Laves phase CsBi2 (Fd-3m) by the RPA on the volume (on r2SCAN's orbitals) → volume in the random-phase approximation 37.26 Å3/atom